Calculated properties

Cu substituting for Pt in ZrPt2Ag in I4/mmm (1 in 16) was studied in HSE06, where its electronic DOS in a window of about ±0.4 eV centered on the Fermi energy equals 0.301 states/eV per atom.
Within vdW-DF-cx, neutral In_i in Au2AgIn2 in Pmmn (30-atom cell) is found to have an electronic DOS in a window of about ±0.4 eV centered on the Fermi energy of 0.319 states/eV per atom.
A neutral Zr interstitial in Sc4ZrO in P-1 (36-atom cell) was studied in LDA, where its electronic DOS in a window of about ±0.4 eV centered on the Fermi energy equals 1.119 states/eV per atom.
Neutral v_V (site 1 of 2) in Zn2V3MnO8 in C2/m (28-atom cell) was studied in r²SCAN, where its electronic DOS in a window of about ±0.4 eV centered on the Fermi energy equals 0.249 states/eV per atom, its spin polarization around the Fermi energy equals -3.51 %, its net μ_spin per cell equals 1.586 μB and its maximum spin magnetic moment on a single atom equals 2.694 μB.
Pd5PtB4 in C2 was studied in r2SCAN+rVV10, where its electronic DOS in a window of about ±0.4 eV centered on the Fermi energy equals 0.151 states/eV per atom.
Nb_Ta (site 2 of 3) in Li2Ta3N5 in C2/m (16.7% Nb) was studied in BLYP, where its electronic DOS in a window of about ±0.4 eV centered on the Fermi energy equals 0.161 states/eV per atom.
Zr substituting for Co in L12 TaCo3 in Pm-3m (1 in 24) was studied in PBEsol, where its electronic DOS in a window of about ±0.4 eV centered on the Fermi energy equals 1.046 states/eV per atom.
CoCu3Sn6 in P21/c was studied in PBEsol, where its electronic DOS in a window of about ±0.4 eV centered on the Fermi energy equals 0.468 states/eV per atom, its Hill-averaged shear modulus GH equals 26.07 GPa, its polycrystalline Young's modulus (Hill) equals 70.76 GPa, its Poisson's ratio (Hill) equals 0.357, its polycrystalline longitudinal sound velocity equals 3.780 km s⁻¹ and its shear sound speed (polycrystalline) equals 1.783 km s⁻¹.